{"formula": "an N dangling bond (backed by two Si) with added F near the interface of Si3N4 on the polar faces of Al0.25Ga0.75N", "case": "3.3 Å into the amorphous Si3N4 from interface 1, the metal face, (0001), of Al0.25Ga0.75N against Si3N4", "xc": "hybrid DFT (HSE06)", "remark": "one site in one model; a lower structure may be missing; the passivant doesn't stay bonded at the defect; the defect moves or rebonds away from this site; a nearby site is lower; a lower state of another sort isn't counted; this method missed its lab check", "thermodynamic charge-state transition energy (0/-1) from the valence band top of Al0.25Ga0.75N [eV]": 1.44}
{"formula": "V_N near the interfaces of SiO2 on polar-terminated Al0.25Ga0.75N", "case": "d = 5.8 Å from interface 2 into Al0.25Ga0.75N, (000-1) N-face of Al0.25Ga0.75N abutting SiO2, NN: 2 Al + 2 Ga", "xc": "TASK", "remark": "one site in one model; a metastable level in HSE06; includes a wider rearrangement of the stack; not converged with the cell's size; an unsure charge correction; the same calculation in HSE06 missed its lab check", "thermodynamic charge-state transition energy (+3/+2) from the valence band top of Al0.25Ga0.75N [eV]": 0.47}
{"formula": "nitrogen vacancy (V_N) in the vicinity of the Al2O3/Al0.25Ga0.75N(0001) interface", "case": "1.5 Å deep in Al0.25Ga0.75N, interface 1, Ga-face (0001) Al0.25Ga0.75N/Al2O3", "xc": "hybrid DFT (HSE06)", "remark": "one site in one model; a metastable level; the defect moves or rebonds away from this site; this method missed its lab check", "thermodynamic charge-state transition energy (+2/+1) from the valence band top of Al0.25Ga0.75N [eV]": 1.57}